We ran DFT-r2SCAN on InGa2Sb2P [Cmc21, orthorhombic] and found that its alloy formation enthalpy from the Cmc21 parent compounds InGa2P3 and InGa2Sb3 is 43.47 meV atom⁻¹.